DFT results

BiTaO4 (space group Cmmm) was studied in PBE, where its hole mass (harmonic mean over directions) equals 0.417 m_e.